Computed values

r²SCAN+rVV10 run on OH/H-terminated Ge(100)-(2×1) (one of each per dimer, all OH on the same side of the dimer row), band of the Ge-H stretch of GeH bonded to three Ge (one mode per cell) at the reacting site before the step O-H* + Hf(NMe2)4 → O-Hf(NMe2)3* + HNMe2, supercell cross-section 1.3 nm² finished: mean length of the stretching bonds = 1.539 Å, Cartesian force constant between the bond's two atoms (along the bond) = 15.2 eV/Å²